Calculated properties

According to r²SCAN, an O atom (bonded to 3 Ga; to 1 In and 3 Ga without the defect; 3.28 Å from the defect) at an O vacancy holding one H (charge -1; as H on metal; the missing O was bonded to 3 Ga; nearest metals Ga at 1.5 Å, Ga at 1.6 Å, Ga at 2.1 Å, Ga at 2.7 Å and Ga at 3.4 Å) in amorphous mixed oxide of indium, gallium and zinc in the atomic proportions 1:4:1 (remark: not checked against measurements; a learned potential made the glass; metals trap two of the electrons, and in HSE06 such forms are almost never as stable as charge +1; without the cell's charged background, about 0.2 eV higher per unit of positive charge; with the core hole its sign may differ) has an initial-state O 1s binding-energy shift (relative to its element's mean in the defect-free film) of -0.04 eV and an initial-state O 1s binding-energy shift (relative to the same atom without the defect) of -0.15 eV. According to r²SCAN, an O atom (bonded to 4 Zn; 3.29 Å from the defect) at an O vacancy (charge +2; the missing O was bonded to 4 Zn; nearest metals Zn at 2.4 Å, Zn at 2.5 Å, Zn at 2.5 Å, Zn at 2.6 Å and Zn at 2.8 Å) in amorphous In-Zn oxide (In:Zn = 1:3) (remark: not checked against measurements; a learned potential made the glass; without the cell's charged background, about 0.2 eV higher per unit of positive charge; with the core hole its sign may differ) has an initial-state O 1s binding-energy shift (relative to its element's mean in the defect-free film) of 0.58 eV and an initial-state O 1s binding-energy shift (relative to the same atom without the defect) of 0.18 eV. According to r²SCAN, an O atom (bonded to 2 In and 1 Ga; 3.06 Å from the defect) at an O vacancy holding one H (charge -1; as H on metal; the missing O was bonded to 1 In, 1 Ga and 2 Zn; nearest metals In at 1.9 Å, Ga at 1.9 Å, Zn at 2.4 Å, Zn at 2.4 Å and Zn at 3.4 Å) in amorphous mixed oxide of indium, gallium and zinc in the atomic proportions 2:1:3 (remark: not checked against measurements; a learned potential made the glass; it may ionize in a larger cell; metals trap two of the electrons, and in HSE06 such forms are almost never as stable as charge +1; without the cell's charged background, about 0.2 eV higher per unit of positive charge; with the core hole its sign may differ) has an initial-state O 1s binding-energy shift (relative to its element's mean in the defect-free film) of -0.25 eV and an initial-state O 1s binding-energy shift (relative to the same atom without the defect) of 0.21 eV. At the r²SCAN level, an O atom (bonded to 3 In; 3.01 Å from the defect) at an O vacancy holding two H (charge 0; as two H on metals; the missing O was bonded to 3 In; nearest metals In at 2.0 Å, In at 2.2 Å, In at 2.5 Å, Zn at 2.6 Å and In at 3.6 Å) in amorphous In-Ga-Zn oxide (In:Ga:Zn = 3:1:1) (remark: not checked against measurements; a learned potential made the glass; with the core hole its sign may differ) shows an initial-state O 1s binding-energy shift (relative to its element's mean in the defect-free film) of -0.12 eV and an initial-state O 1s binding-energy shift (relative to the same atom without the defect) of 0.01 eV. At the r²SCAN level, an O atom (of a hydroxyl; neighbours In at 2.17 Å (which has 6 O), In at 2.24 Å (6 O), In at 2.34 Å (6 O); H at 0.973 Å; 0.97 Å from the defect) at an O vacancy holding two H (charge +2; as one H on metal and a hydroxyl; the missing O was bonded to 3 In and 1 Zn; nearest metals In at 2.0 Å, In at 2.5 Å, In at 2.6 Å, Zn at 2.6 Å and In at 3.6 Å) in amorphous mixed oxide of indium, gallium and zinc in the atomic proportions 5:1:3 (remark: not checked against measurements; a learned potential made the glass; without the cell's charged background, about 0.2 eV higher per unit of positive charge; with the core hole its sign may differ) shows an initial-state O 1s binding-energy shift (relative to its element's mean in the defect-free film) of 0.96 eV and an initial-state O 1s binding-energy shift (relative to the same atom without the defect) of 1.81 eV. According to r²SCAN, an O atom (bonded to 4 In; 2.61 Å from the defect) at interstitial H (charge -1; as H on metal; nearest metals Zn at 1.6 Å, In at 2.0 Å, In at 2.4 Å, Zn at 2.8 Å and Ga at 3.7 Å) in amorphous mixed oxide of indium, gallium and zinc in the atomic proportions 2:1:1 (remark: not checked against measurements; a learned potential made the glass; usually not the lowest form at this charge; includes a lasting rearrangement of the glass; without the cell's charged background, about 0.2 eV higher per unit of positive charge; with the core hole its sign may differ) has an initial-state O 1s binding-energy shift (relative to its element's mean in the defect-free film) of -0.23 eV and an initial-state O 1s binding-energy shift (relative to the same atom without the defect) of -0.11 eV. According to r²SCAN, an O atom (neighbours Ga at 1.80 Å (which has 4 O), Ga at 1.90 Å (5 O), Zn at 1.93 Å (4 O); 3.62 Å from the defect) at an O vacancy holding one H (charge -1; as H on metal; the missing O was bonded to 2 In, 1 Ga and 1 Zn; nearest metals In at 2.1 Å, Ga at 2.1 Å, Zn at 2.2 Å, In at 2.3 Å and Zn at 3.3 Å) in amorphous InGaZnO4 (remark: not checked against measurements; a learned potential made the glass; it may ionize in a larger cell; metals trap two of the electrons, and in HSE06 such forms are almost never as stable as charge +1; without the cell's charged background, about 0.2 eV higher per unit of positive charge; with the core hole its sign may differ) has an initial-state O 1s binding-energy shift (relative to its element's mean in the defect-free film) of -0.39 eV and an initial-state O 1s binding-energy shift (relative to the same atom without the defect) of -0.33 eV. At the r²SCAN level, an O atom (bonded to 3 In and 1 Ga; 3.97 Å from the defect) at interstitial H (charge -1; as a hydroxyl; nearest metals Ga at 2.5 Å, In at 2.7 Å, Ga at 2.8 Å, In at 3.1 Å and Ga at 3.3 Å) in amorphous In-Ga oxide (In:Ga = 1:1) (remark: not checked against measurements; a learned potential made the glass; it may ionize in a larger cell; metals trap two of the electrons, and in HSE06 such forms are almost never as stable as charge +1; includes a lasting rearrangement of the glass; without the cell's charged background, about 0.2 eV higher per unit of positive charge; with the core hole its sign may differ) shows an initial-state O 1s binding-energy shift (relative to its element's mean in the defect-free film) of -0.36 eV and an initial-state O 1s binding-energy shift (relative to the same atom without the defect) of -0.12 eV. At the r²SCAN level, an O atom (neighbours Zn at 2.06 Å (which has 4 O), In at 2.13 Å (5 O), In at 2.13 Å (5 O), In at 2.19 Å (6 O)) in amorphous mixed oxide of indium, gallium and zinc in the atomic proportions 2:2:1 (pristine, quenched model 5) (remark: not checked against measurements; a learned potential made the glass) shows an initial-state O 1s binding-energy shift (relative to its element's mean in the defect-free film) of 0.46 eV. According to r²SCAN, an O atom (bonded to 2 In and 1 Zn; 3.82 Å from the defect) at an O vacancy (charge +2; the missing O was bonded to 1 In, 1 Ga and 2 Zn; nearest metals Zn at 2.1 Å, In at 2.5 Å, Ga at 2.6 Å, Zn at 2.7 Å and Zn at 3.5 Å) in amorphous mixed oxide of indium, gallium and zinc in the atomic proportions 4:2:3 (remark: not checked against measurements; a learned potential made the glass; includes a lasting rearrangement of the glass; without the cell's charged background, about 0.2 eV higher per unit of positive charge; with the core hole its sign may differ) has an initial-state O 1s binding-energy shift (relative to its element's mean in the defect-free film) of -0.46 eV and an initial-state O 1s binding-energy shift (relative to the same atom without the defect) of -0.17 eV. According to r²SCAN, an O atom (neighbours Zn at 1.88 Å (which has 3 O), Zn at 1.97 Å (4 O), Zn at 1.99 Å (4 O), In at 2.25 Å (6 O); 3.62 Å from the defect) at an O vacancy holding one H (charge -1; as H on metal; the missing O was bonded to 1 In and 2 Zn; nearest metals Zn at 1.8 Å, In at 2.1 Å, Zn at 2.8 Å, Zn at 2.8 Å and Zn at 3.0 Å) in amorphous In-Ga-Zn oxide (In:Ga:Zn = 1:3:6) (remark: not checked against measurements; a learned potential made the glass; it may ionize in a larger cell; metals trap two of the electrons, and in HSE06 such forms are almost never as stable as charge +1; without the cell's charged background, about 0.2 eV higher per unit of positive charge; with the core hole its sign may differ) has an initial-state O 1s binding-energy shift (relative to its element's mean in the defect-free film) of -0.36 eV and an initial-state O 1s binding-energy shift (relative to the same atom without the defect) of -0.55 eV. At the r²SCAN level, an O atom (bonded to 1 In, 1 Ga and 2 Zn; 2.68 Å from the defect) at an O vacancy (charge +2; the missing O was bonded to 1 In, 1 Ga and 1 Zn; nearest metals Zn at 2.1 Å, Ga at 2.7 Å, In at 2.9 Å, Zn at 3.4 Å and Ga at 3.5 Å) in amorphous mixed oxide of indium, gallium and zinc in the atomic proportions 1:2:1 (remark: not checked against measurements; a learned potential made the glass; includes a lasting rearrangement of the glass; without the cell's charged background, about 0.2 eV higher per unit of positive charge; with the core hole its sign may differ) shows an initial-state O 1s binding-energy shift (relative to its element's mean in the defect-free film) of 0.12 eV and an initial-state O 1s binding-energy shift (relative to the same atom without the defect) of 0.32 eV. According to r²SCAN, an O atom (bonded to 2 In and 2 Zn; 3.20 Å from the defect) at an O vacancy (charge +2; the missing O was bonded to 1 In and 3 Zn; nearest metals Zn at 2.0 Å, In at 2.3 Å, Zn at 2.4 Å, Zn at 2.5 Å and In at 3.6 Å) in amorphous mixed oxide of indium, gallium and zinc in the atomic proportions 5:1:6 (remark: not checked against measurements; a learned potential made the glass; without the cell's charged background, about 0.2 eV higher per unit of positive charge; with the core hole its sign may differ) has an initial-state O 1s binding-energy shift (relative to its element's mean in the defect-free film) of 0.07 eV and an initial-state O 1s binding-energy shift (relative to the same atom without the defect) of 0.22 eV. According to r²SCAN, an O atom (bonded to 3 In and 1 Zn; 3.38 Å from the defect) at interstitial H (charge -1; as H on metal; nearest metals Zn at 1.7 Å, In at 1.8 Å, Zn at 3.0 Å, In at 3.2 Å and In at 3.3 Å) in amorphous In-Zn oxide (In:Zn = 2:1) (remark: not checked against measurements; a learned potential made the glass; usually not the lowest form at this charge; without the cell's charged background, about 0.2 eV higher per unit of positive charge; with the core hole its sign may differ) has an initial-state O 1s binding-energy shift (relative to its element's mean in the defect-free film) of 0.00 eV and an initial-state O 1s binding-energy shift (relative to the same atom without the defect) of 0.00 eV. At the r²SCAN level, an O atom (bonded to 1 In, 1 Ga and 1 Zn; 2.92 Å from the defect) at an O vacancy holding one H (charge +1; as H on metal; the missing O was bonded to 2 In, 1 Ga and 1 Zn; nearest metals Ga at 1.7 Å, In at 2.1 Å, In at 2.6 Å, Zn at 2.6 Å and Ga at 3.7 Å) in amorphous In-Ga-Zn oxide (In:Ga:Zn = 1:3:2) (remark: not checked against measurements; a learned potential made the glass; without the cell's charged background, about 0.2 eV higher per unit of positive charge; with the core hole its sign may differ) shows an initial-state O 1s binding-energy shift (relative to its element's mean in the defect-free film) of -0.05 eV and an initial-state O 1s binding-energy shift (relative to the same atom without the defect) of 0.05 eV. According to r²SCAN, an O atom (bonded to 1 In, 1 Ga and 2 Zn; to 1 Ga and 3 Zn without the defect; 3.85 Å from the defect) at an O vacancy (charge +2; the missing O was bonded to 1 In, 1 Ga and 2 Zn; nearest metals Zn at 1.7 Å, In at 2.3 Å, Ga at 2.5 Å, Zn at 3.1 Å and Zn at 3.3 Å) in amorphous mixed oxide of indium, gallium and zinc in the atomic proportions 1:1:2 (remark: not checked against measurements; a learned potential made the glass; includes a lasting rearrangement of the glass; without the cell's charged background, about 0.2 eV higher per unit of positive charge; with the core hole its sign may differ) has an initial-state O 1s binding-energy shift (relative to its element's mean in the defect-free film) of 0.66 eV and an initial-state O 1s binding-energy shift (relative to the same atom without the defect) of 0.21 eV. At the r²SCAN level, an O atom (bonded to 1 Ga and 2 Zn; 3.24 Å from the defect) at an O vacancy holding one H (charge +1; as H on metal; the missing O was bonded to 2 Ga and 2 Zn; nearest metals Ga at 1.7 Å, Zn at 2.5 Å, Zn at 2.7 Å, Zn at 3.4 Å and Ga at 3.6 Å) in amorphous gallium-zinc oxide (1:2 Ga:Zn) (remark: not checked against measurements; a learned potential made the glass; includes a lasting rearrangement of the glass; without the cell's charged background, about 0.2 eV higher per unit of positive charge; with the core hole its sign may differ) shows an initial-state O 1s binding-energy shift (relative to its element's mean in the defect-free film) of -0.41 eV and an initial-state O 1s binding-energy shift (relative to the same atom without the defect) of -0.30 eV. According to r²SCAN, an O atom (bonded to 2 In and 1 Zn; 3.52 Å from the defect) at an O vacancy holding two H (charge 0; as two H on metals; the missing O was bonded to 2 In and 2 Zn; nearest metals Zn at 1.9 Å, In at 2.1 Å, In at 2.2 Å, Zn at 3.0 Å and Zn at 3.3 Å) in amorphous indium-zinc oxide (1:2 In:Zn) (remark: not checked against measurements; a learned potential made the glass; with the core hole its sign may differ) has an initial-state O 1s binding-energy shift (relative to its element's mean in the defect-free film) of -0.43 eV and an initial-state O 1s binding-energy shift (relative to the same atom without the defect) of -0.09 eV. At the r²SCAN level, an O atom (bonded to 2 Ga and 1 Zn; 3.12 Å from the defect) at an O vacancy holding one H (charge -1; as H on metal; the missing O was bonded to 1 Ga and 3 Zn; nearest metals Ga at 1.5 Å, Zn at 1.7 Å, Zn at 1.8 Å, Zn at 2.0 Å and Ga at 3.3 Å) in amorphous gallium-zinc oxide (1:1 Ga:Zn) (remark: not checked against measurements; a learned potential made the glass; metals trap two of the electrons, and in HSE06 such forms are almost never as stable as charge +1; without the cell's charged background, about 0.2 eV higher per unit of positive charge; with the core hole its sign may differ) shows an initial-state O 1s binding-energy shift (relative to its element's mean in the defect-free film) of -0.04 eV and an initial-state O 1s binding-energy shift (relative to the same atom without the defect) of -0.06 eV. According to r²SCAN, an O atom (bonded to 4 In; 3.35 Å from the defect) at an O vacancy holding one H (charge -1; as H on metal; the missing O was bonded to 3 In; nearest metals In at 2.1 Å, In at 2.2 Å, In at 2.3 Å, In at 2.6 Å and In at 3.6 Å) in amorphous mixed oxide of indium, gallium and zinc in the atomic proportions 10:1:1 (remark: not checked against measurements; a learned potential made the glass; it may ionize in a larger cell; metals trap two of the electrons, and in HSE06 such forms are almost never as stable as charge +1; without the cell's charged background, about 0.2 eV higher per unit of positive charge; with the core hole its sign may differ) has an initial-state O 1s binding-energy shift (relative to its element's mean in the defect-free film) of 0.07 eV and an initial-state O 1s binding-energy shift (relative to the same atom without the defect) of -0.06 eV. At the r²SCAN level, an O atom (bonded to 1 Ga and 2 Zn; 3.45 Å from the defect) at an O vacancy holding two H (charge +2; as one H on metal and a hydroxyl; the missing O was bonded to 2 Ga and 2 Zn; nearest metals Ga at 1.8 Å, Zn at 2.2 Å, Ga at 2.3 Å, Zn at 2.5 Å and Ga at 3.2 Å) in amorphous gallium-zinc oxide (5:1 Ga:Zn) (remark: not checked against measurements; a learned potential made the glass; without the cell's charged background, about 0.2 eV higher per unit of positive charge; with the core hole its sign may differ) shows an initial-state O 1s binding-energy shift (relative to its element's mean in the defect-free film) of -0.19 eV and an initial-state O 1s binding-energy shift (relative to the same atom without the defect) of 0.41 eV. At the r²SCAN level, an O atom (bonded to 2 In and 1 Ga; 3.48 Å from the defect) at an O vacancy holding one H (charge -1; as H on metal; the missing O was bonded to 1 In and 2 Ga; nearest metals Ga at 1.6 Å, Ga at 2.2 Å, In at 2.5 Å, Ga at 2.7 Å and Ga at 3.5 Å) in amorphous mixed oxide of indium, gallium and zinc in the atomic proportions 2:3:1 (remark: not checked against measurements; a learned potential made the glass; it may ionize in a larger cell; metals trap two of the electrons, and in HSE06 such forms are almost never as stable as charge +1; without the cell's charged background, about 0.2 eV higher per unit of positive charge; with the core hole its sign may differ) shows an initial-state O 1s binding-energy shift (relative to its element's mean in the defect-free film) of 0.02 eV and an initial-state O 1s binding-energy shift (relative to the same atom without the defect) of -0.22 eV. At the r²SCAN level, an O atom (bonded to 3 Ga; 2.55 Å from the defect) at interstitial H (charge -1; as H on metal; nearest metals Ga at 1.6 Å, Ga at 1.9 Å, Ga at 2.8 Å, Ga at 2.9 Å and Ga at 2.9 Å) in a-Ga2O3 (remark: not checked against measurements; a learned potential made the glass; usually not the lowest form at this charge; without the cell's charged background, about 0.2 eV higher per unit of positive charge; with the core hole its sign may differ) shows an initial-state O 1s binding-energy shift (relative to its element's mean in the defect-free film) of -0.04 eV and an initial-state O 1s binding-energy shift (relative to the same atom without the defect) of -0.38 eV. According to r²SCAN, an O atom (bonded to 2 In and 2 Zn; 2.82 Å from the defect) at an O vacancy holding one H (charge -1; as H on metal; the missing O was bonded to 1 In and 3 Zn; nearest metals Zn at 1.8 Å, Zn at 2.1 Å, In at 2.2 Å, Zn at 2.4 Å and Zn at 3.3 Å) in amorphous indium-zinc oxide (1:1 In:Zn) (remark: not checked against measurements; a learned potential made the glass; it may ionize in a larger cell; metals trap two of the electrons, and in HSE06 such forms are almost never as stable as charge +1; without the cell's charged background, about 0.2 eV higher per unit of positive charge; with the core hole its sign may differ) has an initial-state O 1s binding-energy shift (relative to its element's mean in the defect-free film) of -0.18 eV and an initial-state O 1s binding-energy shift (relative to the same atom without the defect) of -0.11 eV. At the r²SCAN level, an O atom (bonded to 4 In; 3.13 Å from the defect) at an O vacancy holding two H (charge +2; as one H on metal and a hydroxyl; the missing O was bonded to 4 In; nearest metals In at 1.9 Å, In at 2.2 Å, In at 2.3 Å, In at 2.5 Å and In at 3.7 Å) in a-In2O3 (remark: not checked against measurements; a learned potential made the glass; without the cell's charged background, about 0.2 eV higher per unit of positive charge; with the core hole its sign may differ) shows an initial-state O 1s binding-energy shift (relative to its element's mean in the defect-free film) of 0.34 eV and an initial-state O 1s binding-energy shift (relative to the same atom without the defect) of 0.31 eV. According to r²SCAN, an O atom (bonded to 3 In and 1 Zn; 3.86 Å from the defect) at interstitial H (charge -1; as H on metal; nearest metals In at 1.7 Å, In at 3.1 Å, In at 3.3 Å, Ga at 3.6 Å and Zn at 3.7 Å) in amorphous mixed oxide of indium, gallium and zinc in the atomic proportions 3:1:2 (remark: not checked against measurements; a learned potential made the glass; usually not the lowest form at this charge; without the cell's charged background, about 0.2 eV higher per unit of positive charge; with the core hole its sign may differ) has an initial-state O 1s binding-energy shift (relative to its element's mean in the defect-free film) of -0.21 eV and an initial-state O 1s binding-energy shift (relative to the same atom without the defect) of -0.08 eV.